First-principles data

AlReO4 in P2/c, No. 13 / r2SCAN / calculated band gap 0.26 eV